Compound  Symmetry  System  Method  Remark  Result
Ca2Pt2Sn  Immm  (100) surface plane, 4.4 Å film  N12  doubtful: it includes the strain energy of another functional's geometry  surface formation energy 0.95 J m-2
Ca2AgIn5  I4/mmm  neutral H at an interstitial site, 32-atom cell, from the pure elements  HSE06  doubtful: it includes the strain energy of another functional's geometry  formation energy E_f 0.23 eV
zinc monosulfide  P3m1  I atom occupying a S lattice site (site 6 of 8), 1 in 24  HSE06  doubtful: it includes the strain energy of another functional's geometry  substitutional energy 3.16 eV
K2NaCrH6  Fm-3m  (110) surface plane, 5.7 Å film  HSE06  -  CBM depth below vacuum 1.59 eV